First-principles data

r2SCAN molecular dynamics run on (111)-oriented Si slab terminated with one H per top atom and then given 7.8 Cl-for-H substitutions per nm², recoil ejection of Cl from the surface, outermost Cl atom with 1 Cl-Si bond to the surface, 4.972 eV recoil along the outward surface normal, 1.15 nm² cell, 0 K, single trajectory finished: maximum attractive force on the departing Cl atom = 2.83 eV/Å, displacement of Cl along the outward surface normal at the maximum restoring force = 0.51 Å, angle between the flight direction and the surface normal as the Cl comes clear = 1 degrees, lateral kinetic energy of the Cl atom as it clears the surface = 0.00 eV, slab KE as Cl clears the surface = 0.21 eV, maximum slab-atom displacement d_max as the Cl clears the surface = 0.43 Å
r2SCAN molecular dynamics run on (111) surface of copper, initially bare, with 1.5 chlorine atoms added per square nanometer, recoil ejection of Cl from the surface, 3.672 eV Cl recoil perpendicular to and away from the surface, outermost site, 3 Cl–Cu surface bonds, cell area 0.66 nm², 0 K, one run finished: maximum attractive force on the departing Cl atom = 1.85 eV/Å, displacement of Cl along the outward surface normal at the maximum restoring force = 0.76 Å, angle between the flight direction and the surface normal as the Cl comes clear = 0 degrees, lateral kinetic energy of the Cl atom as it clears the surface = 0.00 eV, slab KE as Cl clears the surface = 0.05 eV, maximum slab-atom displacement d_max as the Cl clears the surface = 0.13 Å